[r2SCAN+rVV10] a-HfO2 terminated by OH at an areal density of 6.7 nm⁻², band of the bend of OH bonded to two Hf (the highest in wavenumber of 6 such; one mode per cell) at the reacting site before the step O-H* + O-HfCl3* → (O)2HfCl2* + HCl (earlier: HfCl4 binds at O-H and loses Cl as HCl), 1.2 nm² surface cell (remark: not checked against measurements; one small patch, and a learned potential made the glass): infrared band strength per cell for out-of-plane polarisation = 5.1 km/mol
[r2SCAN with HSE06 band edges] Zn4SeS3 (space group #215), N_Se defect, chemically ordered alloy (remark: a further charge may be stable; this method missed its lab check): upper limit of the stable charge-state range = 0.00 e, lower end of the stable charge-state range = -1 e
[rev-vdW-DF2] *HCOOH → *CHOH + *O on CH2CHCH2*-precovered Ir(211), 1.8 CH2CHCH2* nm⁻², supercell area of 1.09 nm²: dTS(O-C), breaking bond = 1.95 Å, modulus of the imaginary harmonic frequency of the transition structure on a rigid slab = 346 cm⁻¹, net QTAIM charge on the adsorbate in the transition state = -0.63 e, ZPE correction to the forward barrier = -0.03 eV
[CCSD(T)//ωB97X-D3(BJ)] the gas-phase protolysis SiF(CH3)2(N(CH3)2) + HF → SiF2(CH3)(N(CH3)2) + CH4: molar reaction enthalpy ΔrH at T = 298 K = -157.0 kJ mol⁻¹